Calculated properties

compound  space group  functional  volume [Å³/atom]
orthorhombic CrMoRu intermetallic  Imma  N12  13.7
B6P2AsSb3  P3m1  LDA  14.8